Simulation summary

r²SCAN+rVV10 predicts that the band of the Si-O stretch of OH bonded to Si (mixed with the motion of the slab's own bonds; the higher in wavenumber of 2 such; 2 modes per cell) at the reacting site after the step O-H* + Mo(NtBu)2(NMe2)2 → O-Mo(NtBu)2(NMe2)* + HNMe2 on hydroxylated (101) face of α-cristobalite SiO₂ with 4.9 OH nm⁻² present as single silanols (in-plane cell area of 1.6 nm²) (remark: such values missed their lab check in r2SCAN+rVV10; the product may have lower forms) has an intensity-weighted band center in the harmonic approximation of 957 1/cm and a harmonic wavenumber after deuteration (H → D) of 942 1/cm. RPBE//rev-vdW-DF2 gives the step CH₃CH₂I* → CH₂CH₂I* + H* on hfac-precovered Ir(111) (1.9 hfac/nm²) (1.61 nm² cell, hfac: hexafluoroacetylacetonate) (remark: the clean surface's cell may differ in width) a ΔΔE_TS (covered − clean, each vs. gas phase) of 1.13 eV. harmonic transition-state theory on optB88-vdW//rev-vdW-DF2 gives the elementary step Al(C₂H₅)Br₂* → Al(C₂H₅)Br* + Br* on D0₂₃-type ZrAl₃(110) with Al termination (remark: the same calculation in rev-vdW-DF2 missed its lab check on barriers) a log10 k_fwd (s⁻¹) at 200 °C of 12.1, a log10 k_fwd (s⁻¹) at 300 °C of 12.2, a log10 k_fwd (s⁻¹) at 400 °C of 12.2, a base-10 logarithm of the per-site reverse rate constant in s⁻¹ at 300 °C and unit coverages of 11.2 and a log10 of the probability of reaction per surface impingement from the gas at 300 °C of 0.0. LAK on r²SCAN geometries predicts that a Zn atom (bonded to 4 O; 3.93 Å from the defect) at an O vacancy holding one H (charge +1; as H on metal; the missing O was bonded to 1 Ga and 2 Zn; nearest metals Zn at 1.7 Å, Zn at 1.9 Å, Ga at 2.4 Å, Zn at 2.8 Å and Zn at 2.8 Å) in amorphous ternary oxide containing gallium and zinc in a mole ratio of 1 to 5 (remark: such values missed their lab check; a learned potential made the glass) has a nuclear quadrupole coupling constant C_Q of ⁶⁷Zn of 34.8 MHz. hybrid DFT (HSE06) predicts that a vanadium-for-Ga substitution in AlGa₃P₄ in P-43m, No. 215 (chemically ordered alloy) (remark: this method missed its lab check) has a maximum stable charge state of 0.00 e and a lowest stable charge state of -1 e. HSE06-D3(BJ)//r²SCAN+rVV10 predicts that the reaction C2H4(g) → C2H4* (addition to dangling bonds; one C atom bonds to the bare site) at a bare Si atom on otherwise H-covered 3C-SiC(001)-2×1 (a neighbouring Si bears H, 1.52 nm² cell) (remark: not checked against measurements) has an E_ads before reaction (negative = bound) of -0.26 eV and a reaction energy relative to the separated reactants of -1.00 eV. rev-vdW-DF2 predicts that the band of the symmetric C-H stretch of CH3 bonded to Si (3 modes per cell) at the reacting site after the step SiMe3(NMe2) → SiMe3* + NMe2* on bare hexagonal La₂O₃(0001) (in-plane cell area of 1.2 nm²) (remark: the product may have lower forms) has a mean length of the bonds involved in the stretch of 1.105 Å. HISS predicts that a Sc-for-Ce substitution in cubic cerium dioxide (net spin moment: 1 μB for charge 0, 0 μB for charge -1) (remark: the host itself traps this carrier about as well; this method missed its lab check) has a (0/-) level relative to the valence band maximum of 1.22 eV and a (0/-) level's depth below the conduction band minimum of 3.06 eV.